## zinc sulphide in P3m1, (0001) plane strained biaxially by -3.6%
r2SCAN results
mean in-plane stress, positive in tension: -6.394 GPa

## InAlNSb in Cm, (010) plane strained biaxially by -2%
PBEsol results
mean in-plane stress, positive in tension: -1.848 GPa

## SrHfBi2Sb4 in P4/mmm, (001) plane strained biaxially by +3%
PBEsol results
mean in-plane stress, positive in tension: 1.681 GPa

## copper diphosphide in P2_1/c, (010) plane strained biaxially by -0.5%
PBE results
remark: doubtful
mean in-plane stress, positive in tension: -0.883 GPa

## BaSrHf2O6 in P4/mmm, (100) plane strained biaxially by +2%
PBEsol results
mean in-plane stress, positive in tension: 7.208 GPa

## Ge3Si3N8 in R3, -3.6% biaxial strain in the (0001) plane, other dimensions held
PBEsol results
mean in-plane stress, positive in tension: -22.68 GPa

## CaCu5 in P6/mmm, -0.5% biaxial strain in the (11-20) plane
PBEsol results
remark: doubtful
mean in-plane stress, positive in tension: -0.740 GPa

## hafnium titanate in Pmmm, (001) plane strained biaxially by -1%
r2SCAN results
mean in-plane stress, positive in tension: -6.455 GPa